{"compound": "D019 trititanium aluminide", "system": "Ir incorporated on the Al sublattice (Ir_{Al}), on 1 of 6 sublattice sites", "method": "PET-OMAD-S (machine-learned potential)", "substitution energy E_sub [eV]": -0.1}
{"compound": "GaAl3Sb4", "space_group": "Pm", "system": "Si incorporated on the Ga sublattice (Si_{Ga}), on 1 of 4 sublattice sites", "method": "PET-OMat-S (machine-learned potential)", "substitution energy E_sub [eV]": 1.0}
{"compound": "Pb6Se5Te", "space_group": "Pmmm", "system": "Br substituting for Se (site 2 of 3), 1 in 20", "method": "PBEsol", "remark": "doubtful: the k-mesh, or the interpolation on it, may be too coarse", "substitution energy E_sub [eV]": -0.6}
{"compound": "In2GaSb3", "space_group": "P21", "system": "Cd incorporated on the Ga sublattice (Cd_{Ga}), on 1 of 4 sublattice sites", "method": "r²SCAN+D3(BJ)-ATM", "remark": "doubtful: it includes the strain energy of another functional's geometry", "substitution energy E_sub [eV]": 0.6}
{"compound": "MgCdZn2Te4", "space_group": "Amm2", "system": "Al incorporated on the Zn sublattice (Al_{Zn}), on 1 of 8 sublattice sites", "method": "HSE06", "remark": "doubtful: it includes the strain energy of another functional's geometry", "substitution energy E_sub [eV]": 1.5}
{"compound": "Cd2HgTe3", "space_group": "Cc", "system": "Al incorporated on the Hg sublattice (Al_{Hg}), on 1 of 6 sublattice sites", "method": "PBEsol", "remark": "doubtful", "substitution energy E_sub [eV]": 0.0}
{"compound": "Heusler Co2MnGa", "space_group": "Fm-3m", "system": "Ir incorporated on the Ga sublattice (Ir_{Ga}), on 1 of 8 sublattice sites", "method": "PBEsol", "substitution energy E_sub [eV]": 1.7}
{"compound": "Hf3FePt12", "space_group": "P4/mmm", "system": "Ta incorporated on the Hf sublattice (Ta_{Hf}) (site 1 of 2), on 1 of 6 sublattice sites", "method": "PBEsol", "substitution energy E_sub [eV]": 1.7}
{"compound": "Cs2PdI2Cl4", "space_group": "I4/mmm", "system": "Rb substituting for Cs, 1 in 8", "method": "PBEsol", "substitution energy E_sub [eV]": 0.2}
{"compound": "kusachiite (copper bismuth oxide)", "system": "Zn incorporated on the Bi sublattice (Zn_{Bi}), on 1 of 8 sublattice sites", "method": "BEEF-vdW", "remark": "not the ground state; doubtful: it includes the strain energy of another functional's geometry", "substitution energy E_sub [eV]": 0.9}
{"compound": "tetragonal yttrium disilicide", "system": "Sb incorporated on the Si sublattice (Sb_{Si}), on 1 of 36 sublattice sites", "method": "HSE06", "remark": "doubtful", "substitution energy E_sub [eV]": 1.0}
{"compound": "W3Mo3Pt2", "space_group": "P4mm", "system": "Ga incorporated on the Pt sublattice (Ga_{Pt}) (next to 4 Mo and 8 W), on 1 of 8 sublattice sites", "method": "PET-OMat-S (machine-learned potential)", "substitution energy E_sub [eV]": 0.6}
{"compound": "Ge6S3SeTe2", "space_group": "P1", "system": "As incorporated on the Te sublattice (As_{Te}) (site 1 of 2), on 1 of 4 sublattice sites", "method": "OFR2", "remark": "doubtful: it includes the strain energy of another functional's geometry", "substitution energy E_sub [eV]": 0.3}
{"compound": "NbRh2Pt", "space_group": "P4/mmm", "system": "Ta incorporated on the Nb sublattice (Ta_{Nb}), on 1 of 8 sublattice sites", "method": "vdW-DF3-opt2", "remark": "doubtful: it includes the strain energy of another functional's geometry", "substitution energy E_sub [eV]": -0.3}
{"compound": "V7Ru", "space_group": "Im-3m", "system": "Nb incorporated on the vanadium sublattice (Nb_{V}) (next to 8 V), on 1 of 28 sublattice sites", "method": "PBEsol", "substitution energy E_sub [eV]": 0.3}
{"compound": "purple plague (AuAl2)", "system": "Nb incorporated on the Au sublattice (Nb_{Au}), on 1 of 8 sublattice sites", "method": "r2SCAN", "substitution energy E_sub [eV]": 3.3}